Calculated properties

When an O atom (neighbours Ga at 1.85 Å (which has 4 O), Ga at 1.87 Å (5 O), Ga at 1.93 Å (5 O)) in amorphous In-Ga oxide (In:Ga = 1:5) (defect-free, quenched sample 3, 1 eV broadening, energy scale calibrated to ZnO's measured peak) is calculated with LAK with a full core hole on r2SCAN geometries (remark: not checked against measurements; a learned potential made the glass), the O K-edge absorption cross section at the 1st of 2 peaks is 0.95 Mb and the O K-edge XANES peak height (absolute cross section, 2nd of 2 peaks) is 1.11 Mb.
We ran HSE on a Hf–Hf defect pair (Hf_La–Hf_La) in hexagonal La2O3 (charge +1, spin 1/2, about C1 symmetry, nucleus: O with 1 Hf at 2.05 Å and 3 La at 2.39 to 2.46 Å, 2.05 Å from the atom with the most spin, mean of 2 alike) (remark: this charge is never the stable one) and found that its isotropic ¹⁷O hyperfine constant A_iso is -4.19 MHz, its anisotropic ¹⁷O hyperfine coupling constant b (A∥ = a + 2b) is -4.44 MHz, its ∫(ρ↑ − ρ↓) dV over the atom's Voronoi cell is 0.068 electrons, its spin-up minus spin-down s occupation in the atom's PAW sphere is 0.001 electrons and its p-projected spin magnetization within the atom's PAW sphere is 0.018 electrons.
When a Cr-for-Ga substitution (Cr_Ga) in GaAs (charge 0, spin 3/2, about C3v symmetry, nucleus: Cr with 4 As at 2.46 to 2.47 Å, part of the defect and with the most spin) is calculated with DD-PBE0 on HSE06 geometries (remark: transition-metal guests' couplings missed their lab check; the orbital term is left out, and may be large), the Fermi contact hyperfine coupling of ⁵³Cr is 11.9 MHz and the b(⁵³Cr) (hyperfine convention A∥ = a_iso + 2b) is -3.81 MHz.
When the reaction O-H* + O-Nb(NtBu)(NEt2)2* → (O)2Nb(NtBu)(NEt2)* + HNEt2 (later ligand exchange; following O-H* + Nb(NtBu)(NEt2)3 → O-Nb(NtBu)(NEt2)2* + HNEt2; the grafted Nb is bonded to one O of the surface) on amorphous SiO2 with 4.1 OH per nm² (1.45 nm² cell) is calculated with RPBE//r2SCAN+rVV10 (remark: not checked against measurements; may be largely strain; one patch of a glass that a learned potential made), the reaction energy to the separated products is -0.53 eV, the ΔE to the adsorbed products (before desorption) is -0.18 eV and the desorption energy of the gaseous byproduct is -0.34 eV.
We ran HSE06 on r2SCAN geometries on an O atom (bonded to 4 Zn; 3.14 Å from the defect) at an O vacancy (charge 0; the missing O was bonded to 2 In and 2 Zn; nearest metals Zn at 1.7 Å, In at 1.9 Å, In at 2.3 Å, Zn at 2.3 Å and Zn at 2.9 Å) in amorphous indium zinc oxide with an atomic In:Zn ratio of 1:5 (remark: such values missed their lab check; a learned potential made the glass; it may ionize in a larger cell) and found that its nuclear quadrupole coupling constant C_Q of ¹⁷O is 4.15 MHz.
When the etch step CH2F2(g) → CH2F (on 1 Sb) + F (on 1 Ga) (CH2F2 breaking its C-F bond) on bare GaSb(110) (1.58 nm² cell) is calculated with rev-vdW-DF2//r2SCAN+rVV10 (remark: not checked against measurements), the ΔE‡ relative to the adsorbed reactants is 0.80 eV, the TS energy relative to isolated reactants is 0.55 eV, the activation energy of the reverse reaction is 1.26 eV and the overall forward barrier (maximum energy rise between any two states in reaction order) is 0.80 eV.
We ran rev-vdW-DF2 on the band of the O-C stretch of CH2 bonded to O and Ru (mixed with the wag of CH2 bonded to O and Ru; one mode per cell) at the reacting site after the step OMe* → H2C=O* + H* (earlier: OMe is adsorbed alone) on bare Ru(0001) (1.0 nm² cell) (remark: the product may have lower forms) and found that its avg. bond length (stretching bonds) is 1.406 angstrom.
We ran r²SCAN on an O atom (bonded to 3 In and 1 Zn; 2.69 Å from the defect) at an O vacancy holding one H (charge +1; as H on metal; the missing O was bonded to 2 In and 2 Zn; nearest metals Zn at 1.8 Å, Zn at 2.0 Å, In at 2.1 Å, In at 3.0 Å and In at 3.7 Å) in amorphous In-Zn oxide (In:Zn = 2:1) (remark: such values missed their lab check; a learned potential made the glass; includes a lasting rearrangement of the glass) and found that its nuclear quadrupole coupling constant C_Q of ¹⁷O is -1.64 MHz and its EFG asymmetry parameter η is 0.21.
We ran RPBE on r2SCAN geometries on the O knock-on in InGaZnO4 (layered, Ga/Zn-ordered structure, axes b < a < c, bonded to 2 Ga and 2 Zn, 182-atom cell at 0 K, kicked along [0.54 1 0.46], 52° from pointing at a bonded neighbour, on a line that passes 1.1 Å from the In atom 4.6 Å ahead, one trajectory after a recoil of 14.3 eV) (remark: not checked against measurements; may be off, as a trajectory didn't conserve energy well; may depend on the k-points and the cell's size) and found that its excess potential energy ΔE_pot over the pristine lattice at the trajectory's highest-energy snapshot is 10.72 eV.
When the [Ge(C2H2O3)(OH)4]²⁻ dianion in the aqueous phase (octahedral, singlet, ligand bound by 1 alcohol O and 1 carboxyl O; ligand, in any protonation state: glycolate) is calculated with B3LYP-D4/C-PCM with 12 explicit outer waters, the d_mean(Ge–O_alc) is 1.927 angstrom, the Ge–O(ligand carboxyl) bond distance (mean) is 2.050 angstrom, the mean Ge–O(hydroxo) distance is 1.885 angstrom, the number of hydrogen bonds donated to outer-sphere water molecules is 4 and the number of solute–outer water hydrogen bonds with the solute as acceptor is 11.
We ran optB88-vdW//rev-vdW-DF2 on TiCl4 adsorbed on Al-terminated Al3Ti(110) precovered with 10.0 Cl per nm² (1.4 nm² cell) (remark: the same calculation in rev-vdW-DF2 missed its lab check on clean surfaces; the surface itself rearranges; an adsorbed state may be short-lived; the layer has a lower arrangement that the search missed; may include a further rebuilding of the surface; it binds differently on the clean surface) and found that its shift in adsorption energy vs. the clean surface (positive if weaker) is 1.82 eV.
We ran r²SCAN on a Tc-for-Si substitution (Tc_Si) in beta-Si3N4 (space group P6_3/m) (net spin 1 μB at charge 0 and 0 μB at charge -1) (remark: such energies were too low in their lab check) and found that its classical (Franck-Condon) emission energy for radiative electron capture at charge 0 is 1.73 eV, its vertical photoionization energy for electron emission from charge state -1 is 3.00 eV, its Eem^vert (h⁺ capture, initial q = -1) is 1.99 eV and its E_opt (vertical), hole photoionization to the valence band from charge 0 is 3.26 eV.
When C on O's site in MgAl2O4 spinel (space group Fd-3m) is calculated with HSE (remark: this charge state isn't settled), the d_min(C–O), q = +6 is 1.27 angstrom and the off-center displacement of C (charge state +6) is 2.57 angstrom.
When an O atom (bonded to 3 Ga; 3.92 Å from the defect) at an O vacancy holding two H (charge +2; as one H on metal and a hydroxyl; the missing O was bonded to 3 Ga; nearest metals Ga at 1.8 Å, Ga at 1.9 Å, Ga at 2.3 Å, Ga at 3.0 Å and Ga at 3.7 Å) in Ga2O3 (amorphous) is calculated with LAK on r2SCAN geometries (remark: such values missed their lab check; a learned potential made the glass), the nuclear quadrupole coupling constant C_Q of ¹⁷O is 6.70 MHz.
We ran r2SCAN + one-dimensional multiphonon theory with HSE06 coupling on Ca on Ga's site next to a vacancy of Ga in wurtzite GaN (space group P63mc) (net spin 2 μB at charge -2 and 1 μB at charge -3) (remark: one charge is never the lowest (negative U); the pair isn't bound at some charges; from an extrapolated curve; depends on where the coupling is taken; such values missed their lab check badly, and real capture can be far faster) and found that its σn(T = 300 K) for direct multiphonon capture of an electron at a defect of charge -2 is 1.2e-22 cm².
We ran HISS on Co on Mg's site in MgO (space group Fm-3m) (net spin 2 μB at charge +1 and 3 μB at charge 0, in a metastable form at charge +1) (remark: a lower electronic state was found; from an extrapolated curve; such barriers missed their lab check, and real ones can be far lower) and found that its classical h⁺ capture barrier (CCD curve crossing, q_initial = 0) is 0.01 eV.
When a Tc-for-Ti substitution (Tc_Ti) in rutile (TiO2) (net spin 2 μB at charge +1 and 3 μB at charge 0) is calculated with r²SCAN (remark: depends on the cell's size; such energies were too low in their lab check), the classical (Franck-Condon) emission energy for radiative electron capture at charge +1 is 0.51 eV and the vertical photoionization energy for electron emission from charge state 0 is 1.93 eV.
We ran LAK on r2SCAN geometries on a Ga atom (bonded to 4 O at 1.80 to 1.94 Å) in amorphous In-Ga-Zn-O (In:Ga:Zn = 1:2:1) (defect-free, quenched sample 8) (remark: such values missed their lab check; a learned potential made the glass) and found that its ⁷¹Ga C_Q is 17.0 MHz.
When tetragonal (P42/nmc) ZrO2 with Sr on 3.12% of the cation sites, compensating vacancies on 1.56% of the O sites and uncompensated vacancies on 1.56% of the O sites (stress-free, one quasi-random Zr31SrO62 cell) is calculated with GGA-PBEsol (remark: not checked against measurements), the shortest pseudocubic lattice parameter is 5.087 angstrom, the intermediate pseudocubic lattice parameter is 5.087 angstrom and the longest pseudocubic lattice parameter is 5.170 angstrom.
When Re on Ti's site in tetragonal SrTiO3 (space group I4/mcm) (charge +2, spin 1/2, about C1 symmetry, nucleus: O with 1 Re at 1.85 Å, 1 Ti at 2.16 Å and 2 Sr at 2.71 to 2.75 Å, 1.85 Å from the atom with the most spin) is calculated with DD-PBE0 on HSE06 geometries (remark: some of the distortion may be the host's own), the isotropic ¹⁷O hyperfine constant A_iso is 1.46 MHz, the anisotropic ¹⁷O hyperfine coupling constant b (A∥ = a + 2b) is -1.62 MHz, the e²qQ/h for ¹⁷O is -0.87 MHz and the ∫(ρ↑ − ρ↓) dV over the atom's Voronoi cell is -0.014 electrons.
When CH3N(CH)CHCH* → CH3NCH* + C2H2* on Co/Si-terminated CoSi2(110) is calculated with optB88-vdW//rev-vdW-DF2 (remark: the same calculation in rev-vdW-DF2 missed its lab check), the transition-state energy relative to the adsorbed reactant is 0.88 eV.
When interstitial B at the coincidence interface of tetragonal WSi2(110) with N-terminated TiN(111) (most stable site, one solute atom per 0.71 nm², matched at 4:9 surface cells, rotated by 0.2°, TiN strained by 1.2% and 0.4%) is calculated with r²SCAN (remark: an idealized interface, with no sites tried inside the TiN), the d_min(B-N) at the B solute is 1.52 angstrom, the d_min(B-Si) at the B solute is 2.03 angstrom, the B solute charge from Bader analysis is -0.54 e and the V_Voronoi of the B solute is 9.8 Å³.
We ran transition-state theory on r2SCAN+rVV10 on a single Ir adatom at a square-microfacet (A-type) step on the Os(0001) surface (remark: this method missed its lab check on barriers) and found that its downhill hop rate across the step edge, per path, 25 °C is 2.3 s⁻¹, its downhill hop rate across the step edge, per path, 100 °C is 590 s⁻¹, its downhill hop rate across the step edge, per path, 250 °C is 340000 s⁻¹ and its downhill hop rate across the step edge, per path, 400 °C is 1.1e+07 s⁻¹.
When an additional tin atom in the amorphous HfO2 matrix (charge +2, mean over cells) is calculated with r²SCAN (remark: a learned potential made the glass), the atoms-in-molecules charge of Sn in the pre-migration state is 1.42 e, the total magnetization at the starting point of the migration path is 0.0 μ_B, the distance from Sn to its nearest atom at the start of migration is 2.09 angstrom and the distortion energy of the amorphous matrix in the initial state of migration is 2.25 eV.